## intermetallic CaSc₂Pd₉ (P4/mmm)
r2SCAN results
3d-projected electron count per Sc site in the occupied bands: 1.7
scandium 3d band centre (filled states only, Fermi level at zero): -2.63 eV
4d-projected electron count per Pd site in the occupied bands: 9.4
palladium 4d band centre (filled states only, Fermi level at zero): -2.57 eV

## intermetallic MgZrInAl (Pmmm)
r2SCAN results
4d-projected electron count per Zr site in the occupied bands: 3.5
zirconium 4d band centre (filled states only, Fermi level at zero): -1.98 eV
5s-projected electron count per In site in the occupied bands: 1.2
indium 5s band centre (filled states only, Fermi level at zero): -6.44 eV
5p-projected electron count per In site in the occupied bands: 2.5
indium 5p band centre (filled states only, Fermi level at zero): -3.22 eV

## NaMgIn2Cl5 (Cmc21)
r2SCAN+rVV10 results
5s-projected electron count per In site in the occupied bands: 1.8
occupied In 5s band center relative to the valence band maximum: -2.13 eV
5p-projected electron count per In site in the occupied bands: 0.9
3p-projected electron count per Cl site in the occupied bands: 5.6
occupied Cl 3p band center relative to the valence band maximum: -2.66 eV

## C4 Ca1 Fe3 O12 (R3)
r2SCAN+U results
3d-projected electron count per Fe site in the occupied bands: 6.2
occupied Fe 3d band center relative to the valence band maximum: -3.26 eV
2p-projected electron count per C site in the occupied bands: 1.4
occupied C 2p band center relative to the valence band maximum: -7.76 eV
2p-projected electron count per O site in the occupied bands: 4.9
occupied O 2p band center relative to the valence band maximum: -4.93 eV

## NbRuRhPt (Pmmm)
r2SCAN results
4d-projected electron count per Nb site in the occupied bands: 4.0
niobium 4d band centre (filled states only, Fermi level at zero): -3.33 eV
4d-projected electron count per Ru site in the occupied bands: 7.3
ruthenium 4d band centre (filled states only, Fermi level at zero): -2.62 eV
4d-projected electron count per Rh site in the occupied bands: 8.2
rhodium 4d band centre (filled states only, Fermi level at zero): -3.12 eV

## Bi1 Sb2 Se4 (Cmcm)
r2SCAN+rVV10 results
6s-projected electron count per Bi site in the occupied bands: 2.0
bismuth 6s band centre (filled states only, Fermi level at zero): -11.34 eV
6p-projected electron count per Bi site in the occupied bands: 2.5
5s-projected electron count per Sb site in the occupied bands: 1.9
antimony 5s band centre (filled states only, Fermi level at zero): -9.14 eV
5p-projected electron count per Sb site in the occupied bands: 2.5

## C₆H₁₃Cl₂NO₂PtS (P1̄)
r2SCAN+rVV10 results
2p-projected electron count per N site in the occupied bands: 3.3
occupied N 2p band center relative to the valence band maximum: -6.41 eV
1s-projected electron count per H site in the occupied bands: 0.6
occupied H 1s band center relative to the valence band maximum: -5.39 eV
5d-projected electron count per Pt site in the occupied bands: 8.6
occupied Pt 5d band center relative to the valence band maximum: -1.74 eV

## Y2Cu6Zn (P-3m1)
r2SCAN results
4d-projected electron count per Y site in the occupied bands: 2.4
yttrium 4d band centre (filled states only, Fermi level at zero): -2.40 eV
3d-projected electron count per Cu site in the occupied bands: 9.7
copper 3d band centre (filled states only, Fermi level at zero): -3.12 eV
3d-projected electron count per Zn site in the occupied bands: 9.9
zinc 3d band centre (filled states only, Fermi level at zero): -7.25 eV

## intermetallic Sc₃HfIn₄ (Pmma)
r2SCAN results
5p-projected electron count per In site in the occupied bands: 2.4
indium 5p band centre (filled states only, Fermi level at zero): -2.78 eV

## calcium titanium oxide CaTi₂O₄ (I4₁/a)
r2SCAN+U results
3d-projected electron count per Ti site in the occupied bands: 2.1
occupied Ti 3d band center relative to the valence band maximum: -3.21 eV
2p-projected electron count per O site in the occupied bands: 5.1
occupied O 2p band center relative to the valence band maximum: -4.69 eV

## MnF3·3H2O (P21/c)
r2SCAN+U+rVV10 results
2p-projected electron count per F site in the occupied bands: 5.6
occupied F 2p band center relative to the valence band maximum: -3.92 eV

## barium cobalt zinc phosphide BaCoZnP (P4/nmm)
r2SCAN+rVV10 results
5p-projected electron count per Ba site in the occupied bands: 6.0
barium 5p band centre (filled states only, Fermi level at zero): -14.04 eV
3d-projected electron count per Co site in the occupied bands: 8.0
cobalt 3d band centre (filled states only, Fermi level at zero): -2.28 eV
3d-projected electron count per Zn site in the occupied bands: 10
zinc 3d band centre (filled states only, Fermi level at zero): -7.29 eV

## intermetallic Sc₆Ga₂Sn (Immm)
r2SCAN results
3d-projected electron count per Sc site in the occupied bands: 1.8
scandium 3d band centre (filled states only, Fermi level at zero): -1.23 eV
4s-projected electron count per Ga site in the occupied bands: 1.2
gallium 4s band centre (filled states only, Fermi level at zero): -6.55 eV
4p-projected electron count per Ga site in the occupied bands: 2.8
gallium 4p band centre (filled states only, Fermi level at zero): -2.09 eV

## intermetallic Ca₃IrZn₂ (Pnma)
r2SCAN results
5d-projected electron count per Ir site in the occupied bands: 8.8
iridium 5d band centre (filled states only, Fermi level at zero): -2.30 eV
3d-projected electron count per Zn site in the occupied bands: 10
zinc 3d band centre (filled states only, Fermi level at zero): -7.36 eV

## cesium bismuth antimonide Cs₂BiSb₂ (Fmmm)
r2SCAN+rVV10 results
5p-projected electron count per Cs site in the occupied bands: 6.0
occupied Cs 5p band center relative to the valence band maximum: -9.63 eV
6s-projected electron count per Bi site in the occupied bands: 1.8
occupied Bi 6s band center relative to the valence band maximum: -10.98 eV
6p-projected electron count per Bi site in the occupied bands: 3.6
occupied Bi 6p band center relative to the valence band maximum: -2.19 eV

## cesium copper bromide Cs₂CuBr₃ (C2/c)
r2SCAN+rVV10 results
5p-projected electron count per Cs site in the occupied bands: 6.0
occupied Cs 5p band center relative to the valence band maximum: -8.27 eV
3d-projected electron count per Cu site in the occupied bands: 9.9
occupied Cu 3d band center relative to the valence band maximum: -0.77 eV
4p-projected electron count per Br site in the occupied bands: 5.7
occupied Br 4p band center relative to the valence band maximum: -2.86 eV

## cesium sodium thorium oxide Cs₂Na₂ThO₄ (C2/m)
r2SCAN results
5p-projected electron count per Cs site in the occupied bands: 5.9
occupied Cs 5p band center relative to the valence band maximum: -8.10 eV
6d-projected electron count per Th site in the occupied bands: 1.5
occupied Th 6d band center relative to the valence band maximum: -1.80 eV
5f-projected electron count per Th site in the occupied bands: 0.7
occupied Th 5f band center relative to the valence band maximum: -0.79 eV

## ordered Y₃AuSe₁.₅S₀.₅ (C2/m)
r2SCAN results
3p-projected electron count per S site in the occupied bands: 4.7
sulfur 3p band centre (filled states only, Fermi level at zero): -5.20 eV

## ordered CdTe₀.₅Se₀.₅ (I4̄2d)
r2SCAN+rVV10 results
4d-projected electron count per Cd site in the occupied bands: 10
occupied Cd 4d band center relative to the valence band maximum: -8.13 eV
5s-projected electron count per Te site in the occupied bands: 1.9
occupied Te 5s band center relative to the valence band maximum: -10.63 eV
5p-projected electron count per Te site in the occupied bands: 5.1
occupied Te 5p band center relative to the valence band maximum: -1.80 eV

## ordered Mg₂.₅Zn₀.₅RhIn (P4/mbm)
r2SCAN results
5p-projected electron count per In site in the occupied bands: 2.9
indium 5p band centre (filled states only, Fermi level at zero): -2.84 eV

## IrAl5 (I4/mcm)
r2SCAN results
5d-projected electron count per Ir site in the occupied bands: 8.2
iridium 5d band centre (filled states only, Fermi level at zero): -3.90 eV
3p-projected electron count per Al site in the occupied bands: 2.1
aluminum 3p band centre (filled states only, Fermi level at zero): -3.92 eV

## yttrium aluminum germanide Y₅AlGe₂ (I4/mcm)
r2SCAN results
4d-projected electron count per Y site in the occupied bands: 2.0
yttrium 4d band centre (filled states only, Fermi level at zero): -1.79 eV
3p-projected electron count per Al site in the occupied bands: 2.8
aluminum 3p band centre (filled states only, Fermi level at zero): -1.41 eV
4s-projected electron count per Ge site in the occupied bands: 1.3
germanium 4s band centre (filled states only, Fermi level at zero): -8.53 eV

## lithium thallium lead chloride LiTlPb₂Cl₆ (R3)
r2SCAN+rVV10 results
3p-projected electron count per Cl site in the occupied bands: 5.5
occupied Cl 3p band center relative to the valence band maximum: -2.08 eV

## lithium thallium plutonium telluride LiTlPu₂Te₄ (Cm)
r2SCAN+rVV10 results
5s-projected electron count per Te site in the occupied bands: 1.6
occupied Te 5s band center relative to the valence band maximum: -10.32 eV
5p-projected electron count per Te site in the occupied bands: 4.5
occupied Te 5p band center relative to the valence band maximum: -1.87 eV